TiAu2 (space group I4/mmm); BEEF-vdW; site-resolved spin magnetic moment of Ti 0.61 Bohr magnetons
B19 TiPd (space group Pmma); vdW-DF2; site-resolved spin magnetic moment of Ti 0.00 Bohr magnetons
Ti5Ge3 (space group P63/mcm); optB88-vdW; site-resolved spin magnetic moment of Ti 0.00 Bohr magnetons
perovskite YTiO3 (space group Pnma); LAK; site-resolved spin magnetic moment of Ti 0.67 Bohr magnetons [experimental value: ordered moment = 0.77 μB (powder, for Ti, low temperature, neutron diffraction)]
TiRh (space group P4/mmm); DFT-LDA; site-resolved spin magnetic moment of Ti 0.00 Bohr magnetons
A15 Ti3Ir (space group Pm-3n); vdW-DF3-opt2; site-resolved spin magnetic moment of Ti 0.00 Bohr magnetons
Heusler Pd2TiIn; BLYP; site-resolved spin magnetic moment of Ti 0.00 Bohr magnetons
TiOBr (titanium(III) oxybromide) (space group Pmmn); rVV10; site-resolved spin magnetic moment of Ti 0.00 Bohr magnetons
η-carbide-type Ti4Ni2O; LAK; site-resolved spin magnetic moment of Ti 0.46 Bohr magnetons; site-resolved spin magnetic moment of Ni 0.59 Bohr magnetons
Magnéli phase tetratitanium heptaoxide; AM05; site-resolved spin magnetic moment of Ti 0.18 Bohr magnetons
TiMn2 (space group P63/mmc); revPBE; site-resolved spin magnetic moment of Ti 0.11 Bohr magnetons; site-resolved spin magnetic moment of Mn 0.80 Bohr magnetons
half-Heusler TiCoSb (space group F-43m); rev-vdW-DF2; site-resolved spin magnetic moment of Ti 0.00 Bohr magnetons; site-resolved spin magnetic moment of Co 0.00 Bohr magnetons
rhombohedral titanous fluoride; optB88-vdW; site-resolved spin magnetic moment of Ti 0.72 Bohr magnetons
TiOCl (space group Pmmn); BLYP (remark: it relaxed far from the starting structure); site-resolved spin magnetic moment of Ti 0.61 Bohr magnetons
half-Heusler TiNiSb; vdW-DF2; site-resolved spin magnetic moment of Ti 0.00 Bohr magnetons
TiBr2 (titanium(II) bromide) (space group P-3m1); r²SCAN+D3; site-resolved spin magnetic moment of Ti 1.51 Bohr magnetons